DFT results

| formula | symmetry | method | remark | energy of mixing from Y2SSe2 and Y2STe2 in the R3m structure [meV/atom] |
|---|---|---|---|---|
| Y₆S₃Te₅Se | Cm | DFT-LDA | doubtful: it includes the strain energy of another functional's geometry | 10.86 |